First-principles data

* cubic Cr4Cu3BiO12 in No. 204: r2SCAN+U D(E_F) 0.20 per eV per atom
* tetragonal GaNb5Ge2 in No. 140: r2SCAN meta-GGA D(E_F) 0.61 per eV per atom
* monoclinic ordered Mg0.5Zn0.5Pd2 in No. 12: r2SCAN meta-GGA D(E_F) 0.30 per eV per atom
* orthorhombic Ga8Ag2Cu in No. 71: r2SCAN meta-GGA D(E_F) 0.30 per eV per atom
* Ti2Co2In in Cmmm: r2SCAN meta-GGA D(E_F) 0.57 per eV per atom
* Cs2BaPb4 in Cmcm: r2SCAN meta-GGA D(E_F) 0.26 per eV per atom
* orthorhombic RuZrAs in No. 62: r2SCAN meta-GGA D(E_F) 0.62 per eV per atom
* hexagonal PdIrMg4Ge2 in No. 187: r2SCAN meta-GGA D(E_F) 0.17 per eV per atom
* tetragonal Ga2RhMgBa in No. 123: r2SCAN meta-GGA D(E_F) 0.52 per eV per atom
* orthorhombic Nb8LaO14 in No. 55: r2SCAN meta-GGA D(E_F) 0.16 per eV per atom
* orthorhombic In4Rh2YLa in No. 38: r2SCAN meta-GGA D(E_F) 0.44 per eV per atom
* monoclinic PtMg3Sr in No. 11: r2SCAN meta-GGA D(E_F) 0.43 per eV per atom
* orthorhombic Sc3Ce2Si4 in No. 62: r2SCAN meta-GGA D(E_F) 0.94 per eV per atom
* tetragonal ordered Hf0.25Zr0.75Zn in No. 123: r2SCAN meta-GGA D(E_F) 0.17 per eV per atom
* tetragonal VTi2Sb in No. 131: r2SCAN meta-GGA D(E_F) 1.07 per eV per atom
* Mg4Rh3Ag in I4/mmm: r2SCAN meta-GGA D(E_F) 0.29 per eV per atom
* trigonal Cu2MgP2 in No. 164: r2SCAN meta-GGA D(E_F) 0.46 per eV per atom
* tetragonal Zn2Cu3Nb in No. 123: r2SCAN meta-GGA D(E_F) 0.41 per eV per atom
* orthorhombic BiNi2Y6 in No. 71: r2SCAN meta-GGA D(E_F) 0.85 per eV per atom
* ErMn2Ge2 in I4/mmm: r2SCAN meta-GGA D(E_F) 0.51 per eV per atom
* Ba2AuSi3 in Fmmm: r2SCAN meta-GGA D(E_F) 0.16 per eV per atom
* TaAu2Zn in P4/mmm: r2SCAN meta-GGA D(E_F) 0.62 per eV per atom
* PdGaSn3 in C2/m: r2SCAN meta-GGA D(E_F) 0.31 per eV per atom
* monoclinic Zn2Pd2Mg7 in No. 12: r2SCAN meta-GGA D(E_F) 0.28 per eV per atom